Computed values

formula, symmetry, method, result, experiment
Cs2S2, Immm, r²SCAN, calculated density 3.18 g/cm^3; cohesive energy per atom 2.95 eV per atom, density 3.83 g/cm³
ScCo2Al, Fm-3m, GGA-PBE, calculated density 5.93 g/cm^3; cohesive energy per atom 4.90 eV per atom; DOS(EF) 0.13 per eV per atom, -
La2Ni5C3, P4/mbm, r2SCAN+rVV10, calculated density 7.40 g/cm^3; decomposition energy ΔEd (compound minus competing phases) -42 meV/atom; cohesive energy per atom 5.94 eV per atom; DOS(EF) 0.23 per eV per atom, -
NiCr2GeO6, R3, r²SCAN, calculated density 5.72 g/cm^3; decomposition energy ΔEd (compound minus competing phases) 27 meV/atom; cohesive energy per atom 5.24 eV per atom, -
Li2ZnSiO4, C222_1, r²SCAN, calculated density 3.37 g/cm^3; decomposition energy ΔEd (compound minus competing phases) 15 meV/atom; cohesive energy per atom 5.07 eV per atom, -
Mn4F11, P1, r2SCAN+U+rVV10, calculated density 3.62 g/cm^3, -
Rb3Au3Sn2, R-3m, r²SCAN, calculated density 5.81 g/cm^3; cohesive energy per atom 2.72 eV per atom; DOS(EF) 0.231 per eV per atom, -
CeAuGe, P6_3mc, r²SCAN, calculated density 9.77 g/cm^3; decomposition energy ΔEd (compound minus competing phases) -121 meV/atom; cohesive energy per atom 4.67 eV per atom; DOS(EF) 0.08 per eV per atom, -
LiNiO2, P21/c, r2SCAN+U+rVV10, calculated density 4.89 g/cm^3; decomposition energy ΔEd (compound minus competing phases) 7 meV/atom, "LiNiO2 (layered, R-3m): density 4.7 g/cm³"
Fe2O3, C2, GGA-PBE, calculated density 4.88 g/cm^3; decomposition energy ΔEd (compound minus competing phases) 31 meV/atom; cohesive energy per atom 5.09 eV per atom; DOS(EF) 0.20 per eV per atom, "Fe2O3 (R-3c): cohesive energy 2402 kJ/mol (atomisation enthalpy at 298 K, from tabulated formation and atomisation enthalpies, thermochemical cycle); Fe2O3 (hematite, R-3c): density 5.12 g/cm³"
Hf2NiPt, Amm2, r²SCAN, calculated density 14.53 g/cm^3; decomposition energy ΔEd (compound minus competing phases) 20 meV/atom; cohesive energy per atom 6.61 eV per atom; DOS(EF) 0.50 per eV per atom, -
PrNi2, Fd-3m, GGA-PBE, calculated density 8.56 g/cm^3; decomposition energy ΔEd (compound minus competing phases) 15 meV/atom; DOS(EF) 0.46 per eV per atom, -
MgFeGe2, Cmcm, r²SCAN, calculated density 5.99 g/cm^3; decomposition energy ΔEd (compound minus competing phases) 155 meV/atom; cohesive energy per atom 3.54 eV per atom; DOS(EF) 0.32 per eV per atom, -
(Br2)(NH3)2, R-3m, vdW-DF2, calculated density 2.34 g/cm^3, -
BaMnZnAs2, I-4m2, r²SCAN, calculated density 5.82 g/cm^3; decomposition energy ΔEd (compound minus competing phases) 16 meV/atom; cohesive energy per atom 3.40 eV per atom, -
CaBeF4, Cmcm, r²SCAN, calculated density 2.91 g/cm^3; decomposition energy ΔEd (compound minus competing phases) 14 meV/atom; cohesive energy per atom 5.46 eV per atom, -
RuNbO4, Pc, r²SCAN, calculated density 4.68 g/cm^3; cohesive energy per atom 5.93 eV per atom, -
Zr7Ta3N5, P4mm, r²SCAN, calculated density 9.34 g/cm^3; decomposition energy ΔEd (compound minus competing phases) 61 meV/atom; cohesive energy per atom 7.12 eV per atom; DOS(EF) 0.55 per eV per atom, -
Cs2NiBr6, Fm-3m, r2SCAN+rVV10, calculated density 4.66 g/cm^3; decomposition energy ΔEd (compound minus competing phases) 41 meV/atom; cohesive energy per atom 2.87 eV per atom, -
Heusler Ru2TiGa, -, GGA-PBE, calculated density 9.34 g/cm^3; decomposition energy ΔEd (compound minus competing phases) -75 meV/atom; cohesive energy per atom 5.95 eV per atom; DOS(EF) 0.87 per eV per atom, -
Fe2TaIn, Fm-3m, GGA-PBEsol, calculated density 12.24 g/cm^3; DOS(EF) 0.15 per eV per atom, -
K2ThCl6, P-3, r2SCAN+rVV10, calculated density 3.32 g/cm^3; decomposition energy ΔEd (compound minus competing phases) -1 meV/atom; cohesive energy per atom 4.25 eV per atom, -
Ti2Fe3Si, R-3m, r²SCAN, calculated density 6.23 g/cm^3; decomposition energy ΔEd (compound minus competing phases) 16 meV/atom; cohesive energy per atom 5.14 eV per atom; DOS(EF) 0.35 per eV per atom, -
Lu2O2(SeO3), Cmc2_1, r²SCAN, calculated density 7.25 g/cm^3; decomposition energy ΔEd (compound minus competing phases) 31 meV/atom; cohesive energy per atom 5.88 eV per atom, -